Simulation summary

When the (001) face of MgNi2Si2 in Cmcm, #63 (no spin) is calculated with DFT-r2SCAN, the surface formation energy is 1.1 J/m2.

We ran DFT-r2SCAN on the (10-10) face of Hf2GaC in P63/mmc, #194 and found that its surface formation energy is 2.0 J/m2.

We ran DFT-r2SCAN on the (111) face of Sr16Ge15NbO48 in Fm-3m, #225 and found that its surface formation energy is 1.4 J/m2.

When the (01-12) face of Na4(O2)3 in Cc, #9 is calculated with DFT-r2SCAN, the surface formation energy is 0.4 J/m2.

We ran DFT-r2SCAN on the (010) face of Magnéli phase V6O11 and found that its surface formation energy is 1.1 J/m2.

When the (40-1) face of Sc3AgN in C2/c, #15 is calculated with DFT-r2SCAN, the surface formation energy is 1.6 J/m2.

When the (103) face of niobium arsenide (NbAs) in I41md, #109 is calculated with DFT-PBEsol, the surface formation energy is 2.1 J/m2.

When the (100) face of ordered In0.75Al1.25O3 in Ia-3d, #230 is calculated with DFT-r2SCAN, the surface formation energy is 1.6 J/m2.

When the (103) face of AgZn2InTe4 in I-4, #82 is calculated with r2SCAN+rVV10, the surface formation energy is 0.5 J/m2.

When the (10-1) face of Sc6SiS5 in C2/m, #12 is calculated with DFT-r2SCAN, the surface formation energy is 0.7 J/m2.

We ran DFT-r2SCAN on the (201) face of WMoNiP3 in C2/m, #12 (no spin) and found that its surface formation energy is 1.6 J/m2.

When the (111) surface of Sr2ThO4 in Pbam is calculated with DFT-r2SCAN, the surface formation energy is 1.0 J/m2.

When the (213) face of TiAl3-type Pd3Tl is calculated with DFT-r2SCAN, the surface formation energy is 1.3 J/m2.

When the (120) surface of Na3Mo2N5 in I41 is calculated with DFT-r2SCAN, the surface formation energy is 1.0 J/m2.

When the (40-1) surface of In2Sn5Bi2 in C2/m is calculated with RPBE (remark: perhaps lowered by a distortion), the surface formation energy is 0.2 J/m2.

We ran r2SCAN+rVV10 on the (310) surface of GaSb2Te in P4/mmm and found that its surface formation energy is 0.5 J/m2.

We ran DFT (LDA) on the (131) surface of Hf3Ni2Si3 in Cmcm (no spin) and found that its surface formation energy is 2.4 J/m2.

When the (111) surface of Ag8Sn3RuTe4S8 in Fmm2 is calculated with r2SCAN+rVV10 (remark: perhaps lowered by a distortion), the surface formation energy is 0.5 J/m2.

When the (100) face of YSb3S6 in P21/m, #11 is calculated with r2SCAN+rVV10, the surface formation energy is 0.3 J/m2.

We ran DFT-r2SCAN on the (111) face of Sc4Co3Ru in Im-3m, #229 and found that its surface formation energy is 2.1 J/m2.

We ran DFT-r2SCAN on the (021) face of Hf2Cu2Ga3 in Cmcm, #63 and found that its surface formation energy is 1.8 J/m2.

We ran r2SCAN+rVV10 on the (11-20) surface of ScNbNi2Sn2 in R3m (no spin) and found that its surface formation energy is 2.2 J/m2.

We ran DFT-r2SCAN on the (010) face of Mg3MoN4 in Pmn21, #31 and found that its surface formation energy is 1.2 J/m2.

We ran DFT-r2SCAN on the (112) surface of YFe2GaC in Cmcm and found that its surface formation energy is 1.6 J/m2.

We ran DFT-r2SCAN on the (101) surface of Ca3PtZn2 in Pnma and found that its surface formation energy is 0.5 J/m2.

When the (100) face of Pr2ErSi2 in P4/mbm, #127 is calculated with DFT-r2SCAN, the surface formation energy is 1.2 J/m2.

When the (10-10) surface of KGeP in P63mc is calculated with r2SCAN+rVV10, the surface formation energy is 0.6 J/m2.

When the (211) face of CeCoAl4 in Pmma, #51 is calculated with DFT-r2SCAN, the surface formation energy is 1.4 J/m2.

When the (010) face of MnRhBi3 in Cmmm, #65 is calculated with r2SCAN+rVV10, the surface formation energy is 0.3 J/m2.

When the (101) face of Ti5NbC4 in C2/m, #12 is calculated with DFT-r2SCAN, the surface formation energy is 2.2 J/m2.

We ran DFT-r2SCAN on the (211) face of PmAu5 in F-43m, #216 and found that its surface formation energy is 1.0 J/m2.

When the (310) face of Y4ZrN5 in I4/m, #87 is calculated with r2SCAN+rVV10, the surface formation energy is 1.4 J/m2.